{"formula": "Al diffusing along the Rh(111)/TiN(111) CSL interface (Ti termination)", "case": "16:13 coincidence cell, rotation angle 13.9°, TiN strained by -0.4% and -0.4%", "xc": "GGA-PBEsol", "remark": "the same calculation in r2SCAN missed its lab check; an idealized interface; metastable, as the host can rebuild around the defect", "energy of the pair of substitutional Al and a vacancy on Rh sites above the most stable state of Al there [eV]": 1.49}